Simulation summary

| compound | space group | system | observed | method | remark | formation energy per atom [eV atom⁻¹] |
|---|---|---|---|---|---|---|
| rhombohedral HgZn5S4Te2 | #146 | - | - | GGA-PBEsol | - | -0.54 |
| hexagonal Ti4InSn | #187 | - | - | SevenNet-0 (machine-learned potential) | - | -0.28 |
| La2Cr2C3 | C2/m | - | - | HSE06 hybrid DFT | doubtful: it includes the strain energy of another functional's geometry | 0.07 |
| cubic Mg3Ni3P4 | #215 | - | - | r²SCAN+rVV10 | doubtful: it includes the strain energy of another functional's geometry | -0.46 |
| Au3PS4 | P-43m | - | - | PET-OMAD-S (machine-learned potential) | - | 0.04 |
| HfZr2VN4 | C2 | spins ferromagnetic | - | r²SCAN+rVV10 | doubtful: it includes the strain energy of another functional's geometry | -1.83 |
| orthorhombic Co6Pt2FeNi | #38 | - | - | r2SCAN meta-GGA | - | -0.01 |
| Ca3Ag2Al | P4/mmm | - | - | GGA-PBEsol | - | -0.26 |
| orthorhombic Ir2PtNi | #63 | - | - | MACE-MPA-0 (machine-learned potential) | - | 0.09 |
| Zr2TiMoN4 | P2/m | - | - | GGA-PBEsol | - | -1.55 |
| ZrTi3Co2Ge2 | Pm | - | - | r²SCAN+rVV10 | - | -0.51 |
| trigonal Co3Zn2Pb | #164 | - | - | optPBE-vdW | - | 0.23 |
| triclinic C22H32Se4 | #2 | - | - | SCAN+rVV10 | doubtful: it includes the strain energy of another functional's geometry | -0.07 |
| AgHg2GaTe4 | I-42m | - | - | r2SCAN meta-GGA | - | -0.27 |
| orthorhombic Cr3C2 | #63 | - | Cr3C2 (orthorhombic, Pnma): formation enthalpy -87.8 kJ/mol (298 K) | GGA-PBEsol | - | -0.18 |
| tetragonal MgCdSi2As4 | #82 | - | - | PBEsol+D3(BJ) | doubtful: it includes the strain energy of another functional's geometry | -0.14 |
| rhombohedral Co2PtAl4 | #166 | - | - | RPA@r²SCAN | - | -0.59 |
| trigonal NbWS2Se2 | #164 | - | - | r²SCAN+D3(BJ) | - | -0.95 |
| tetragonal Ta4CoFe3 | #123 | - | - | PET-OMat-S (machine-learned potential) | - | -0.15 |
| hexagonal Ti3Pd2PtIn3 | #189 | - | - | HSE06 hybrid DFT | - | -0.61 |
| trigonal MoMnCrO6 | #149 | - | - | SCAN+rVV10 | not the ground state; doubtful: it includes the strain energy of another functional's geometry | -2.25 |
| tetragonal PdPtNi2Ge2 | #99 | - | - | GGA-PBEsol | - | -0.47 |
| monoclinic YScN2 | #5 | - | - | DFT-LDA | - | -2.40 |
| NiAlGe | F-43m | - | - | r2SCAN meta-GGA | - | -0.43 |